Relaxed structures from a DFT study of Ag on Al's site in Al7BN8 (Cm)

They can include metastable forms and reference structures, such as a clean host or a free molecule. Learned potentials proposed many of the starting structures, and made any amorphous part.

A periodic cell (AgAl104B15N120, charge +1, atomic moments summing to 2.3 μB), relaxed in r2SCAN with forces of up to 0.19 eV/Å left:
240
Lattice="9.7746 -9.1373 5.2844 -9.7746 -9.1373 -5.2844 4.8652 -9.1373 -10.5552" pbc="T T T"
Al 0.055 -22.858 -13.138
Al 0.067 -19.797 -13.131
N -1.855 -19.677 -13.067
Al 0.124 -16.773 -13.098
Al -4.856 -16.747 -13.098
Al 0.064 -13.698 -13.138
N -1.786 -16.934 -12.784
N 0.81 -21.328 -12.29
N 0.668 -18.298 -12.257
N -4.24 -15.231 -12.271
N 0.814 -15.223 -12.284
B -2.441 -18.313 -12.212
Al -2.411 -15.193 -12.22
N 2.968 -21.323 -10.676
N 2.968 -15.23 -10.675
N -1.918 -12.186 -10.683
N -1.911 -18.296 -10.636
Al -0.018 -12.185 -10.559
N 3.105 -24.359 -10.542
Al 0.119 -21.325 -10.533
Al -0.005 -18.287 -10.543
N 3.131 -18.277 -10.526
Al -4.904 -15.228 -10.549
N -1.757 -15.221 -10.51
Al 0.121 -15.228 -10.525
N 3.125 -12.181 -10.535
N 5.295 -25.906 -9.633
Al 2.474 -22.873 -9.643
N 5.485 -22.819 -9.635
N 0.608 -19.782 -9.629
Al 2.487 -19.769 -9.641
N 5.488 -19.826 -9.634
N 0.603 -16.781 -9.637
Al 2.486 -16.787 -9.643
N -4.28 -16.727 -9.638
Al -2.401 -16.719 -9.63
N 5.487 -16.726 -9.635
N -4.283 -13.73 -9.637
Al -2.403 -13.728 -9.63
N 0.604 -13.678 -9.636
Al 2.486 -13.671 -9.646
N 5.486 -13.732 -9.634
N 0.596 -10.688 -9.638
Al 2.473 -10.698 -9.644
N 5.484 -10.631 -9.633
Al 4.94 -22.859 -7.855
Al 0.07 -19.813 -7.853
Al 4.949 -19.787 -7.856
Al 9.831 -19.813 -7.854
Al 4.949 -16.765 -7.857
Al 0.068 -16.742 -7.857
Al 9.828 -16.742 -7.857
Al -4.819 -13.692 -7.858
Al 0.068 -13.716 -7.857
Al 4.949 -13.696 -7.856
Al -4.816 -10.672 -7.867
Al 4.945 -10.674 -7.852
Al 0.065 -10.65 -7.86
N 3.028 -22.973 -7.799
N 7.92 -22.732 -7.803
N 7.912 -19.929 -7.797
N 3.033 -19.677 -7.799
N 3.032 -16.88 -7.801
N -1.85 -16.626 -7.795
N 7.912 -16.63 -7.799
N -1.85 -13.83 -7.795
N 7.914 -13.835 -7.797
N 3.032 -13.579 -7.804
N -6.736 -10.793 -7.817
N 3.031 -10.783 -7.803
N -1.85 -10.537 -7.806
N 3.013 -7.491 -7.788
N 0.654 -21.325 -6.99
Al 2.493 -21.323 -6.982
N 5.7 -21.326 -7.015
B 7.326 -21.313 -6.99
N 10.418 -21.324 -6.99
N 0.818 -18.276 -7.016
B 2.448 -18.277 -7
N 5.538 -18.277 -6.996
Al 7.378 -18.276 -6.979
N 10.576 -18.277 -7.015
N -4.069 -15.227 -7.018
B -2.438 -15.229 -6.996
N 0.654 -15.229 -6.997
Al 2.495 -15.23 -6.99
N 5.702 -15.231 -7.018
B 7.331 -15.234 -6.996
N 10.414 -15.232 -6.993
B -7.322 -12.184 -7.007
N -4.231 -12.179 -6.995
Al -2.39 -12.181 -6.982
N 0.819 -12.182 -7.018
B 2.447 -12.182 -7.004
N 5.539 -12.184 -6.995
Al 7.378 -12.195 -6.972
N -4.05 -9.134 -7.038
B -2.426 -9.138 -7.017
N 0.647 -9.141 -6.989
Al 2.484 -9.145 -6.977
N 5.703 -9.143 -6.999
N 2.978 -18.276 -5.403
N 12.722 -18.284 -5.401
N -1.909 -15.229 -5.401
N 7.861 -15.234 -5.399
N -6.789 -12.191 -5.403
N 2.977 -12.175 -5.409
N -6.547 -9.301 -5.364
N -1.921 -9.136 -5.4
N 2.972 -6.091 -5.395
N 3.133 -21.324 -5.258
Al 5.009 -21.32 -5.256
Al 0.125 -18.274 -5.26
Al 4.879 -18.275 -5.281
N 8.018 -18.276 -5.256
Al 9.895 -18.275 -5.253
Al -0.01 -15.229 -5.283
N 3.135 -15.226 -5.266
Al 5.013 -15.229 -5.262
Al 9.761 -15.233 -5.275
Al -4.887 -12.183 -5.278
N -1.746 -12.186 -5.261
Al 0.128 -12.182 -5.262
Al 4.877 -12.185 -5.28
Al -4.682 -9.161 -5.276
Al -0.014 -9.136 -5.275
N 3.129 -9.136 -5.255
Al 0.122 -6.093 -5.254
N 8.017 -12.188 -5.248
Al 5.004 -9.142 -5.241
N 0.611 -19.822 -4.361
Al 2.49 -19.832 -4.38
N 5.494 -19.773 -4.359
Al 7.375 -19.763 -4.367
Al -2.393 -16.785 -4.371
N 5.497 -16.777 -4.364
Al 7.379 -16.787 -4.368
N 0.612 -16.726 -4.363
Al 2.492 -16.717 -4.386
N 10.382 -16.728 -4.353
Al 12.263 -16.721 -4.362
N -4.272 -13.681 -4.361
Al -2.393 -13.674 -4.372
N 0.612 -13.731 -4.366
Al 2.489 -13.73 -4.399
N 5.501 -13.681 -4.364
Al 7.382 -13.682 -4.366
Al -2.372 -10.704 -4.359
N 5.492 -10.692 -4.351
N 0.609 -10.633 -4.36
Al 2.491 -10.627 -4.367
N -4.304 -7.589 -4.354
Al -2.381 -7.582 -4.364
N 0.606 -7.641 -4.357
Al 2.488 -7.647 -4.364
N 0.607 -4.545 -4.356
Al 2.488 -4.535 -4.363
N 10.373 -13.736 -4.35
Al -7.287 -10.657 -4.347
N -4.249 -10.698 -4.348
Al 7.371 -10.716 -4.338
Ag -7.214 -7.592 -4.319
Al 0.066 -16.761 -2.589
Al 9.847 -16.765 -2.575
Al 4.963 -16.74 -2.59
N 3.046 -13.805 -2.56
Al 0.068 -13.686 -2.592
Al 4.97 -13.713 -2.59
Al 9.839 -13.695 -2.572
Al 0.082 -10.672 -2.579
Al 4.956 -10.647 -2.574
Al 0.073 -7.603 -2.579
Al 4.956 -7.625 -2.574
Al 0.075 -4.581 -2.577
N -1.847 -16.878 -2.525
N 7.932 -16.88 -2.523
N 3.04 -16.617 -2.538
N -1.845 -13.581 -2.526
N 7.924 -13.578 -2.518
N -1.832 -10.793 -2.518
N 7.926 -10.79 -2.506
N 3.04 -10.529 -2.523
N 3.039 -7.737 -2.521
N -1.851 -7.492 -2.52
N -1.843 -4.695 -2.519
N 3.038 -4.442 -2.52
Al 2.488 -18.269 -1.751
N 0.824 -15.222 -1.754
B 2.453 -15.195 -1.791
N 0.658 -18.271 -1.72
Al -2.389 -15.229 -1.715
N 5.563 -15.23 -1.734
Al 7.402 -15.231 -1.711
N 10.586 -15.228 -1.726
B 12.213 -15.226 -1.706
B -2.426 -12.189 -1.719
N 0.665 -12.186 -1.715
Al 2.503 -12.171 -1.709
N 5.708 -12.185 -1.734
B 7.34 -12.184 -1.712
Al -2.36 -9.152 -1.696
N 0.824 -9.136 -1.736
B 2.455 -9.133 -1.721
N 5.544 -9.137 -1.712
Al 7.385 -9.138 -1.695
B -2.42 -6.086 -1.712
N 0.659 -6.093 -1.715
Al 2.499 -6.09 -1.703
Al -2.381 -3.044 -1.704
N 0.824 -3.044 -1.737
N 3.047 -15.016 -0.312
N 7.867 -12.183 -0.115
N 2.985 -9.133 -0.124
Al 0.106 -15.196 -0.008
Al 4.934 -15.212 -0.019
N 8.013 -15.23 0.027
Al -0.002 -12.179 -0.002
N 3.147 -12.163 0.018
Al 5.025 -12.18 0.024
Al 9.766 -12.184 0.008
Al 0.14 -9.138 0.024
Al 4.885 -9.136 0.004
N 8.024 -9.139 0.028
Al 0.002 -6.092 0.003
N 3.141 -6.092 0.021
Al 5.018 -6.092 0.025
Al 0.135 -3.049 0.021
N 5.511 -13.73 0.925
Al 7.394 -13.733 0.921
Al 2.487 -13.626 0.923
Al 2.502 -10.678 0.913
N 5.503 -10.634 0.924
Al 7.384 -10.627 0.918
Al 2.501 -7.581 0.913
N 5.502 -7.64 0.922
Al 2.501 -4.609 0.917
Al 9.846 -10.651 2.699
N 7.93 -10.536 2.76
B 7.337 -9.14 3.556
Al 9.745 -9.167 5.264

A periodic cell (AgAl104B15N120, charge +3, atomic moments summing to 0.7 μB), relaxed in r2SCAN with forces of up to 0.17 eV/Å left:
240
Lattice="9.7746 -9.1373 5.2844 -9.7746 -9.1373 -5.2844 4.8652 -9.1373 -10.5552" pbc="T T T"
N -1.308 -15.766 -13.548
Al 0.083 -19.773 -13.132
Al -4.866 -16.741 -13.104
Al 0.111 -13.588 -13.085
N -1.885 -19.674 -13.032
N 0.811 -21.306 -12.294
N 0.626 -18.219 -12.301
N -4.184 -15.233 -12.299
N 0.902 -15.115 -12.251
Al -2.39 -14.905 -12.196
B -2.581 -18.716 -12.044
N 2.978 -21.321 -10.677
N -1.935 -18.334 -10.716
N 2.998 -15.21 -10.669
N 3.143 -24.342 -10.56
Al -0.004 -18.273 -10.575
Al -4.889 -15.219 -10.558
N -1.91 -12.123 -10.625
Al 0.121 -21.323 -10.539
N 3.127 -18.275 -10.538
N -1.736 -15.22 -10.544
Al 0.147 -15.201 -10.521
N 3.141 -12.168 -10.526
Al -0.01 -12.14 -10.534
Al 2.478 -22.871 -9.652
N 0.598 -19.765 -9.656
N 0.596 -16.775 -9.662
Al 2.493 -16.778 -9.657
N -4.275 -16.725 -9.658
Al -2.408 -16.712 -9.665
N -4.26 -13.725 -9.653
Al 2.468 -10.686 -9.651
N 5.238 -25.948 -9.646
N 5.54 -22.843 -9.636
Al 2.486 -19.763 -9.649
N 5.505 -19.833 -9.635
N 5.497 -16.733 -9.64
Al -2.38 -13.703 -9.617
N 0.611 -13.654 -9.634
Al 2.495 -13.654 -9.643
N 5.502 -13.734 -9.636
N 0.605 -10.654 -9.626
N 5.493 -10.645 -9.648
Al 4.933 -22.838 -7.853
Al 0.077 -19.806 -7.867
Al 4.951 -19.766 -7.854
Al 4.95 -16.758 -7.866
Al 0.068 -16.738 -7.874
Al 9.833 -16.719 -7.862
Al -4.81 -13.687 -7.87
Al 0.074 -13.705 -7.859
Al 4.948 -13.706 -7.867
Al -4.813 -10.667 -7.871
Al 4.917 -10.719 -7.889
Al 0.067 -10.636 -7.859
N 3.041 -22.97 -7.81
N 7.925 -19.833 -7.788
Al 9.841 -19.755 -7.848
N 3.032 -19.664 -7.814
N 3.032 -16.874 -7.821
N -1.848 -16.631 -7.832
N 7.918 -16.597 -7.8
N -1.843 -13.825 -7.796
N 7.931 -13.841 -7.813
N 3.035 -13.568 -7.804
N -6.73 -10.779 -7.832
N 3.031 -10.777 -7.808
N -1.844 -10.516 -7.795
N 3.027 -7.485 -7.778
N 7.945 -22.441 -7.654
N 0.664 -21.319 -7.011
Al 2.505 -21.313 -6.991
N 5.693 -21.293 -7.008
N 10.458 -21.236 -6.953
N 0.82 -18.27 -7.035
B 2.45 -18.275 -7.025
N 5.539 -18.255 -6.993
Al 7.378 -18.221 -6.968
N 10.588 -18.239 -7.015
N -4.062 -15.225 -7.034
B -2.436 -15.221 -7.011
N 0.656 -15.227 -7.012
Al 2.495 -15.227 -7.017
N 5.705 -15.226 -7.021
B 7.338 -15.237 -7.006
N 10.423 -15.213 -6.991
Al 7.372 -12.27 -6.964
B -7.309 -12.187 -7.02
N -4.223 -12.174 -7.005
Al -2.383 -12.17 -6.987
N 0.824 -12.172 -7.019
B 2.446 -12.179 -7.012
N 5.541 -12.193 -6.996
N 5.738 -9.195 -6.994
N -4.049 -9.13 -7.04
B -2.406 -9.143 -7.017
N 0.662 -9.127 -7.002
Al 2.487 -9.144 -6.981
B 7.36 -21.195 -6.939
N 2.986 -18.28 -5.427
N 12.711 -18.285 -5.418
N -1.907 -15.23 -5.418
N 7.862 -15.223 -5.401
N -6.774 -12.214 -5.413
N 2.987 -12.172 -5.414
N -6.532 -9.307 -5.374
N -1.858 -9.172 -5.423
N 2.989 -6.09 -5.404
N 3.141 -21.32 -5.268
Al 5.016 -21.301 -5.253
Al 0.123 -18.276 -5.281
Al 4.886 -18.266 -5.28
Al 9.903 -18.247 -5.252
Al -0.015 -15.231 -5.303
N 3.136 -15.227 -5.289
Al 5.016 -15.227 -5.271
Al 9.764 -15.225 -5.276
Al -4.876 -12.191 -5.29
N -1.745 -12.188 -5.263
Al 0.124 -12.179 -5.269
Al 4.88 -12.189 -5.277
N 8.013 -12.197 -5.25
Al -4.66 -9.157 -5.278
Al 0.027 -9.157 -5.288
N 3.126 -9.142 -5.254
Al 0.153 -6.078 -5.266
N 8.024 -18.244 -5.246
Al 4.981 -9.144 -5.211
Al 2.487 -16.737 -4.462
Al 2.484 -13.723 -4.454
N 0.624 -19.813 -4.375
Al 2.502 -19.829 -4.391
N 5.497 -19.755 -4.356
Al -2.395 -16.777 -4.384
Al 7.379 -16.767 -4.36
N 0.617 -16.726 -4.379
N 10.406 -16.706 -4.352
Al 12.294 -16.713 -4.374
N -4.264 -13.682 -4.37
Al -2.391 -13.678 -4.386
N 0.614 -13.734 -4.376
Al 7.378 -13.692 -4.358
N 10.379 -13.727 -4.356
Al -7.285 -10.696 -4.405
Al -2.365 -10.704 -4.367
N 0.623 -10.646 -4.353
Al 2.495 -10.637 -4.36
N -4.076 -7.655 -4.399
Al -2.227 -7.617 -4.404
N 0.599 -7.64 -4.361
Al 2.489 -7.643 -4.365
N 0.622 -4.532 -4.366
Al 2.505 -4.527 -4.374
Al 7.377 -19.721 -4.342
N 5.492 -16.761 -4.349
N 5.491 -13.685 -4.349
N -4.257 -10.701 -4.347
N 5.499 -10.695 -4.349
Al 7.372 -10.749 -4.308
Ag -7.363 -7.974 -4.002
Al 0.047 -16.794 -2.616
Al 9.854 -16.752 -2.581
Al 4.974 -16.73 -2.578
N 3.015 -16.573 -2.565
N 3.013 -13.893 -2.56
Al -4.793 -13.711 -2.594
Al 0.05 -13.663 -2.612
Al 4.967 -13.725 -2.577
Al 9.846 -13.693 -2.579
Al 0.086 -10.669 -2.578
Al 4.953 -10.653 -2.567
Al 0.095 -7.604 -2.569
Al 4.962 -7.623 -2.582
Al -4.43 -7.499 -2.628
Al 0.122 -4.572 -2.579
N -1.842 -16.861 -2.537
N 7.93 -16.861 -2.515
N -1.845 -13.574 -2.535
N 7.92 -13.582 -2.516
N -1.836 -10.784 -2.519
N 7.93 -10.792 -2.505
N 3.043 -10.567 -2.518
N 3.045 -7.749 -2.53
N -1.838 -7.481 -2.516
N -1.786 -4.659 -2.499
N 3.048 -4.439 -2.532
B 2.336 -15.235 -2.225
N 0.88 -15.233 -1.796
N 0.661 -18.271 -1.727
Al 2.485 -18.275 -1.744
Al -2.385 -15.22 -1.722
N 5.516 -15.223 -1.665
Al 7.398 -15.223 -1.701
N 10.606 -15.22 -1.734
B 12.223 -15.225 -1.708
B -2.42 -12.178 -1.72
N 0.664 -12.194 -1.714
Al 2.494 -12.203 -1.693
N 5.703 -12.192 -1.733
B 7.35 -12.191 -1.709
Al -2.357 -9.144 -1.702
N 0.834 -9.142 -1.735
B 2.462 -9.14 -1.715
N 5.549 -9.138 -1.724
Al 7.389 -9.131 -1.708
N 0.68 -6.093 -1.718
Al 2.518 -6.094 -1.711
B -2.352 -6.007 -1.682
Al -2.348 -3.002 -1.695
N 0.845 -3.034 -1.743
N 7.884 -12.169 -0.125
N 2.995 -9.138 -0.134
Al 0.145 -15.224 -0.009
N 8.045 -15.204 0.02
Al 0.01 -12.182 0.003
N 3.165 -12.213 0.03
Al 5.053 -12.169 0.03
Al 9.788 -12.17 -0.01
Al 0.144 -9.143 0.023
Al 4.895 -9.128 -0.004
N 8.027 -9.127 0.013
Al 0.03 -6.094 0.002
N 3.153 -6.102 0.011
Al 5.026 -6.09 0.013
Al 0.143 -3.064 0.009
Al 5.156 -15.245 0.114
Al 7.474 -13.705 0.943
Al 2.524 -10.66 0.915
N 5.51 -10.621 0.923
Al 7.394 -10.612 0.909
Al 2.512 -7.582 0.908
N 5.505 -7.634 0.915
Al 2.514 -4.623 0.902
N 5.587 -13.674 0.976
N 3.489 -15.178 1.106
Al 2.498 -13.496 1.14
Al 9.86 -10.652 2.68
N 7.948 -10.514 2.747
B 7.337 -9.128 3.554
Al 9.719 -9.19 5.244

A periodic cell (AgAl41B6N48, charge +2), relaxed in r2SCAN with forces of up to 0.21 eV/Å left:
96
Lattice="9.7657 0 0.0055 4.8829 -9.1373 0.0027 -0.0177 0 -10.5579" pbc="T T T"
Al 9.908 -9.119 -10.531
N 12.913 -6.094 -10.53
Al 4.861 -3.01 -10.549
N 8.015 -3.031 -10.527
Al 9.898 -3.03 -10.535
N 3.122 -0.008 -10.524
Al 7.344 -4.563 -9.786
Al 12.259 -7.62 -9.709
N 10.453 -4.572 -9.685
N 5.491 -7.613 -9.642
N 10.332 -7.549 -9.613
Al 2.535 -4.589 -9.638
N 5.474 -4.523 -9.625
Al 2.439 -1.471 -9.584
N 5.486 -1.521 -9.616
Al 7.363 -1.548 -9.645
N 10.327 -1.481 -9.601
Ag 7.659 -7.329 -9.465
N 8.094 -5.278 -8.275
N 12.984 -7.899 -8.061
Al 9.853 -4.691 -7.958
Al 4.918 -1.501 -7.855
Al 5.021 -7.703 -7.834
Al 9.916 -7.637 -7.782
Al 4.995 -4.603 -7.828
Al 9.801 -1.579 -7.828
N 3.02 -1.462 -7.762
N 3.044 -4.695 -7.722
N 7.866 -1.755 -7.742
N 7.987 -7.966 -7.499
N 5.535 -6.143 -6.987
N 10.678 -6.08 -6.962
N 10.344 -3.146 -7.025
N 5.706 -3.019 -6.966
N 0.846 -0.088 -6.976
N 5.576 -0.032 -6.965
Al 7.413 -0.049 -6.989
Al 7.365 -6.266 -6.938
Al 2.441 -3.045 -6.949
B 2.471 -0.126 -6.913
B 12.139 -5.734 -6.763
B 7.171 -2.676 -6.762
N 12.737 -6.026 -5.379
N 7.816 -2.988 -5.412
N 12.895 -9.117 -5.255
Al 4.877 -6.085 -5.269
N 8.005 -6.07 -5.252
Al 9.738 -3.047 -5.282
N 2.983 -0.047 -5.326
Al 9.871 -6.08 -5.219
N 3.088 -3.031 -5.228
Al 4.95 -3.03 -5.207
Al 0.122 -0.01 -5.241
Al 4.877 -0.009 -5.249
N 5.489 -7.585 -4.371
Al 7.373 -7.593 -4.366
N 10.374 -7.632 -4.366
Al 12.243 -7.628 -4.37
N 5.471 -4.581 -4.364
Al 7.338 -4.571 -4.398
N 10.367 -4.527 -4.359
Al 2.473 -4.491 -4.297
Al 2.466 -1.557 -4.306
N 10.355 -1.562 -4.345
N 5.489 -1.497 -4.326
Al 7.362 -1.437 -4.312
Al 4.938 -7.617 -2.595
Al 9.84 -7.591 -2.59
N 7.919 -7.476 -2.559
N 7.921 -4.628 -2.6
Al 4.956 -4.532 -2.576
Al 9.833 -4.549 -2.585
Al 9.832 -1.5 -2.565
N 12.797 -7.724 -2.539
N 3.045 -4.409 -2.49
N 3.029 -1.633 -2.468
Al 4.945 -1.52 -2.549
N 7.92 -1.372 -2.515
B 7.337 -6.083 -1.851
N 5.698 -6.079 -1.781
N 10.452 -6.074 -1.756
N 5.536 -9.116 -1.716
Al 7.363 -9.083 -1.704
N 10.575 -9.117 -1.733
Al 12.288 -6.077 -1.713
B 2.452 -3.015 -1.687
N 5.551 -3.032 -1.696
Al 7.39 -3.017 -1.714
N 10.594 -3.024 -1.726
B 7.341 -0.001 -1.725
N 7.911 -5.924 -0.435
N 7.849 -0.009 -0.187
Al 9.821 -6.031 -0.051
N 2.989 -3.001 -0.087
Al 5.036 -6.059 -0.02
Al 9.759 -0.008 -0.006

A periodic cell (AgAl104B15N120, charge +2), relaxed in r2SCAN:
240
Lattice="9.7746 -9.1373 5.2844 -9.7746 -9.1373 -5.2844 4.8652 -9.1373 -10.5552" pbc="T T T"
Al 0.065 -22.888 -13.136
N -1.84 -19.759 -13.051
Al 0.073 -19.84 -13.123
Al -4.744 -16.849 -13.113
Al 0.115 -16.831 -13.068
N -1.799 -17.124 -12.785
N 0.825 -21.364 -12.287
N -4.241 -15.281 -12.266
N 0.861 -15.3 -12.273
B -2.411 -18.422 -12.204
N 0.683 -18.35 -12.244
Al -2.406 -15.422 -12.212
N 2.976 -21.357 -10.662
N 2.979 -15.257 -10.676
N -1.952 -12.126 -10.695
N -1.902 -18.344 -10.596
Al -4.899 -15.235 -10.551
Al -0.02 -12.204 -10.589
N 3.1 -12.218 -10.566
N 3.146 -24.398 -10.532
Al 0.131 -21.349 -10.532
Al -0.003 -18.32 -10.531
N 3.139 -18.302 -10.527
Al 0.124 -15.254 -10.533
N -1.762 -15.231 -10.52
N 0.581 -13.691 -9.654
Al 2.475 -13.702 -9.655
N 0.599 -10.708 -9.662
Al 2.487 -10.726 -9.666
N 5.485 -25.914 -9.636
Al 2.495 -22.91 -9.628
N 5.484 -22.828 -9.627
N 0.619 -19.812 -9.621
Al 2.489 -19.792 -9.648
N 5.485 -19.84 -9.632
N 0.602 -16.803 -9.637
Al 2.487 -16.81 -9.649
N -4.29 -16.737 -9.645
Al -2.396 -16.748 -9.622
N 5.493 -16.74 -9.634
N -4.293 -13.733 -9.638
Al -2.418 -13.741 -9.644
N 5.488 -13.742 -9.639
N 5.469 -10.652 -9.625
N 8.085 -23.54 -8.247
N 3.23 -7.923 -8.068
Al 0.062 -19.812 -7.854
Al 4.927 -19.754 -7.874
Al 0.061 -16.753 -7.859
Al 4.944 -16.765 -7.861
Al 0.057 -13.728 -7.869
Al 4.943 -13.723 -7.862
Al 0.084 -10.663 -7.869
Al 5.008 -22.878 -7.832
Al 9.825 -19.855 -7.85
N 3.037 -19.668 -7.803
N 3.028 -16.898 -7.805
N -1.858 -16.636 -7.794
N 7.93 -16.628 -7.808
N 7.924 -13.866 -7.795
N -1.862 -13.828 -7.813
Al -4.814 -13.698 -7.843
N 3.026 -13.627 -7.819
N 3.021 -10.91 -7.815
N -6.734 -10.769 -7.776
Al -4.819 -10.666 -7.84
Al 4.934 -10.722 -7.847
N -1.835 -10.53 -7.779
N 3.044 -22.946 -7.719
N 7.868 -19.925 -7.728
N 10.337 -21.434 -7.051
N 0.662 -21.315 -6.982
Al 2.489 -21.25 -6.952
N 5.724 -21.274 -6.97
N 0.816 -18.284 -7.015
B 2.445 -18.268 -7.003
N 5.538 -18.274 -6.99
N 10.565 -18.317 -7.022
Al 7.371 -18.202 -6.955
Al 2.485 -15.251 -6.999
N 10.434 -15.258 -6.985
N -4.071 -15.237 -7.022
B -2.443 -15.241 -6.999
N 0.645 -15.24 -7.008
N 5.712 -15.247 -7.019
B 7.342 -15.234 -7.003
B -7.327 -12.171 -6.973
N -4.227 -12.18 -6.991
Al -2.385 -12.188 -6.975
N 0.808 -12.204 -7.03
B 2.451 -12.223 -7.029
N 5.542 -12.226 -6.992
Al 7.379 -12.245 -6.961
Al 2.535 -9.27 -7.025
N 5.739 -9.23 -6.978
N -4.05 -9.128 -7.02
B -2.412 -9.131 -6.992
N 0.688 -9.144 -7.003
B 7.184 -20.899 -6.758
N 12.746 -18.331 -5.48
N 2.977 -18.279 -5.411
N -1.916 -15.236 -5.411
N 7.877 -15.242 -5.398
N -6.791 -12.167 -5.391
N 2.976 -12.193 -5.424
N -1.91 -9.138 -5.394
N 2.959 -6.026 -5.398
Al 0.109 -18.283 -5.264
Al 4.873 -18.269 -5.274
Al 9.897 -18.286 -5.257
Al -0.018 -15.236 -5.294
N 3.134 -15.24 -5.28
Al 5.011 -15.241 -5.27
Al 9.774 -15.247 -5.273
Al -4.888 -12.19 -5.271
N -1.748 -12.193 -5.256
Al 0.129 -12.194 -5.273
Al 4.874 -12.207 -5.284
N -6.616 -9.182 -5.275
Al -4.714 -9.156 -5.263
Al 0.006 -9.147 -5.287
N 3.138 -9.143 -5.281
N 3.119 -21.296 -5.226
Al 4.979 -21.311 -5.201
N 8.02 -18.267 -5.241
N 8.03 -12.216 -5.24
Al 5.016 -9.17 -5.244
Al 0.116 -6.096 -5.223
Al -2.399 -16.794 -4.383
N 5.515 -16.783 -4.367
Al 7.394 -16.772 -4.351
Al 12.284 -16.807 -4.443
N 0.599 -16.736 -4.379
Al 2.476 -16.725 -4.408
N 10.409 -16.741 -4.356
N -4.271 -13.69 -4.36
Al -2.389 -13.685 -4.371
N 0.61 -13.742 -4.38
Al 2.487 -13.737 -4.42
N 5.51 -13.699 -4.377
Al 7.38 -13.7 -4.367
N -4.259 -10.695 -4.351
Al -2.374 -10.711 -4.358
N 0.617 -10.644 -4.37
Al 2.5 -10.642 -4.38
Al 2.488 -7.662 -4.383
Al -2.378 -7.589 -4.358
N 0.617 -7.648 -4.365
N 0.609 -19.819 -4.35
Al 2.481 -19.796 -4.344
N 5.495 -19.762 -4.336
Al 7.372 -19.712 -4.301
N 10.399 -13.758 -4.337
Al 7.37 -10.751 -4.327
N 5.489 -10.717 -4.348
Al -7.297 -10.636 -4.315
N -4.323 -7.582 -4.348
N 0.602 -4.539 -4.343
Al 2.476 -4.485 -4.299
Ag -6.975 -7.372 -4.206
Al -4.762 -4.741 -2.68
Al 0.052 -16.779 -2.607
Al 9.905 -16.758 -2.574
Al 4.958 -16.748 -2.605
N 3.037 -16.639 -2.584
N 3.051 -13.803 -2.603
Al 0.076 -13.705 -2.607
Al 4.97 -13.72 -2.612
Al 9.824 -13.662 -2.582
Al 0.089 -10.694 -2.589
Al 4.953 -10.661 -2.578
Al 0.087 -7.622 -2.578
Al 4.952 -7.636 -2.575
Al 0.065 -4.589 -2.56
N -1.857 -16.905 -2.543
N 7.975 -16.875 -2.512
N -1.837 -13.605 -2.524
N 7.93 -13.589 -2.519
N -1.824 -10.825 -2.519
N 7.923 -10.809 -2.5
N 3.037 -10.536 -2.527
N 3.037 -7.742 -2.536
N -1.834 -7.53 -2.526
N -1.845 -4.731 -2.532
N 3.043 -4.433 -2.493
B 2.463 -15.242 -1.851
N 0.816 -15.245 -1.783
N 5.577 -15.243 -1.768
N 0.648 -18.281 -1.727
Al 2.476 -18.238 -1.717
Al -2.368 -15.255 -1.716
Al 7.408 -15.238 -1.717
N 10.646 -15.168 -1.695
B -2.418 -12.224 -1.722
N 0.672 -12.206 -1.717
Al 2.511 -12.186 -1.725
N 5.709 -12.194 -1.743
B 7.342 -12.184 -1.712
Al -2.348 -9.186 -1.697
N 0.829 -9.157 -1.742
B 2.452 -9.154 -1.728
Al 7.379 -9.151 -1.7
N 5.539 -9.149 -1.717
B -2.407 -6.137 -1.703
N 0.663 -6.105 -1.717
Al 2.503 -6.1 -1.699
Al -2.424 -3.101 -1.731
N 0.822 -3.049 -1.729
B 12.123 -14.839 -1.492
N 3.039 -15.093 -0.439
Al 4.939 -15.198 -0.067
N 7.878 -12.182 -0.126
N 2.979 -9.149 -0.115
Al 0.149 -15.223 -0.02
N 8.028 -15.248 0.017
Al -0.001 -12.192 -0.008
N 3.144 -12.187 0.028
Al 5.029 -12.195 0.011
Al 9.766 -12.173 0.015
N 8.01 -9.153 0.023
Al 0.147 -9.146 0.018
Al 4.876 -9.145 -0.002
Al 0.009 -6.107 0.004
N 3.142 -6.093 0.021
Al 5.018 -6.1 0.023
Al 0.117 -3.065 0.02
Al 0.007 -0.038 -0.012
Al 2.488 -13.731 0.77
N 5.575 -13.739 0.856
Al 7.426 -13.737 0.896
Al 2.488 -10.703 0.911
N 5.472 -10.649 0.926
Al 7.365 -10.641 0.907
N 5.498 -7.652 0.914
Al 2.506 -7.585 0.908
Al 2.501 -4.609 0.921
Al 9.826 -10.665 2.706
N 7.902 -10.585 2.74
Al 4.981 -7.626 2.694
B 7.344 -9.189 3.538
